We ran PBE+D3(BJ) on I2 O2 Sr1 Zr1 (P4mm, No. 99) and found that its lowest optical phonon at the zone centre (negative if imaginary) is -33.29 cm⁻¹.
We ran MACE-MPA-0 (machine-learned potential) on Si1 V1 (Cmmm, No. 65) and found that its lowest optical phonon at the zone centre (negative if imaginary) is 20.06 cm⁻¹.
We ran SevenNet-l3i5 (machine-learned potential) on Ba2 Nb1 Se6 Sn1 (P4/mmm, No. 123) and found that its lowest optical phonon at the zone centre (negative if imaginary) is -138.4 cm⁻¹.
When Ca2 H3 O6 P1 (P-62m, No. 189) is calculated with DFT (r2SCAN) (remark: doubtful: two programs disagree under PBEsol), the lowest optical phonon at the zone centre (negative if imaginary) is 89.10 cm⁻¹ and the birefringence (extraordinary less ordinary index) is -0.009.
When Ba1 Hf1 O6 Pb1 Sr1 (Pmm2, No. 25) is calculated with DFT-PBEsol, the lowest optical phonon at the zone centre (negative if imaginary) is -117.3 cm⁻¹.
When Ag1 Ga1 O2 (P6<sub>3</sub>/mmc, No. 194) (lattice fixed to that of AgAlO<sub>2</sub>) is calculated with DFT-PBEsol, the lowest optical phonon at the zone centre (negative if imaginary) is 14.42 cm⁻¹, the mean electronic relative permittivity is 6.370, the long-wavelength refractive index (mean over directions) is 2.524 and the birefringence (extraordinary less ordinary index) is -0.242.
When YGaP2 (P-4m2) is calculated with DFT (r2SCAN), the lowest optical phonon at the zone centre (negative if imaginary) is 71.80 cm⁻¹.
When Hg1 Te5 Zn4 (Imm2, No. 44) is calculated with DFT-PBE, the lowest optical phonon at the zone centre (negative if imaginary) is 26.40 cm⁻¹.
When Al2 Fe1 La3 O9 (P4/mmm, No. 123) is calculated with MACE-MPA-0 (machine-learned potential), the lowest optical phonon at the zone centre (negative if imaginary) is 53.95 cm⁻¹.
When Mg1 Pb1 Se2 (R3m, No. 160) is calculated with DFT-PBEsol, the lowest optical phonon at the zone centre (negative if imaginary) is 19.98 cm⁻¹.
When rutile (TiO<sub>2</sub>) is calculated with GFN1-xTB (tight binding), the lowest optical phonon at the zone centre (negative if imaginary) is -176.1 cm⁻¹.
We ran DFT-PBEsol on P1 Ta1 (I4<sub>1</sub>md, No. 109) and found that its lowest optical phonon at the zone centre (negative if imaginary) is 143.8 cm⁻¹.
We ran DFT-PBEsol on Ba1 O6 Sr1 Zr2 (Amm2, No. 38) and found that its lowest optical phonon at the zone centre (negative if imaginary) is -29.96 cm⁻¹.
We ran PET-OMat-S (machine-learned potential) on ZrCo3Si4 (Pmm2) and found that its lowest optical phonon at the zone centre (negative if imaginary) is -35.82 cm⁻¹.
When Cd2SSe (P3m1) (at 2 GPa) is calculated with DFT-PBEsol, the lowest optical phonon at the zone centre (negative if imaginary) is 34.88 cm⁻¹.
When Ag2 Mg1 Si1 Te4 (I-4, No. 82) is calculated with MACE-MPA-0 (machine-learned potential), the lowest optical phonon at the zone centre (negative if imaginary) is 29.86 cm⁻¹.